DFT results

According to PBEsol, the neutral point defect Vac_Al in Al₂AsPO₈ (space group I4̄, tetragonal) (24-atom host supercell, chemical potentials taken from the elemental phases) has a ΔEf of 13.42 eV.

According to r²SCAN, the neutral point defect Cuᵢ in 2H-tungsten disulfide (space group P6₃/mmc, hexagonal) (supercell size: 24 atoms, chemical potential limit: W-rich) (remark: doubtful: it includes the strain energy of another functional's geometry) has a ΔEf of 1.84 eV.